Calculated properties

Calculations on rhombohedral Zr-Pd-Au compound Zr2Pd3Au3 [R32] with r2SCAN meta-GGA yield a N(E_F) including spin-orbit coupling of 0.37 per eV per atom.
Calculations on rhombohedral ThNpS2 (thorium neptunium sulfide) [R-3m] with r2SCAN meta-GGA yield a N(E_F) including spin-orbit coupling of 0.60 per eV per atom.
Calculations on hexagonal Y-Pd-Sn compound Y3Pd2Sn3 [P-62m] with r2SCAN meta-GGA yield a N(E_F) including spin-orbit coupling of 0.46 per eV per atom.
With r²SCAN+rVV10, we obtain for rhombohedral TlAmS2 (thallium americium sulfide) [R-3m] a N(E_F) including spin-orbit coupling of 0.49 per eV per atom.
With r2SCAN meta-GGA, we obtain for Ba2In2Sn [C2/m] a N(E_F) including spin-orbit coupling of 0.39 per eV per atom.
With r2SCAN meta-GGA, we obtain for orthorhombic Hf-Fe-Ga compound Hf3Fe2Ga6 [Pmmn] a N(E_F) including spin-orbit coupling of 0.36 per eV per atom.
Calculations on monoclinic Sc-Hf compound ScHf2 [C2/c] with r2SCAN meta-GGA yield a N(E_F) including spin-orbit coupling of 0.79 per eV per atom and a SOC-corrected cohesive energy of 5.35 eV atom⁻¹.
Calculations on rhombohedral Zr-Fe-Sn compound Zr3Fe8Sn [R3m] with r2SCAN meta-GGA yield a N(E_F) including spin-orbit coupling of 0.39 per eV per atom.